Computed values

[r²SCAN] Ti4Cd2N3 [R-3m]: G = 101 GPa, Young's modulus (Y) = 250 GPa
[r²SCAN] Sr4Nb4O15 [P21], no spin: formation enthalpy = -3.02 eV atom⁻¹
[r2SCAN+U] NaSr8Cu3As7O32S [P1]: theoretical band-gap energy = 2.38 eV
[r²SCAN] VCr2BO6 [Pna21]: mass per unit volume = 4.69 g/cm³, decomposition energy ΔE_d (compound minus competing phases) = 22 meV/atom, energy of cohesion = 6.01 eV atom⁻¹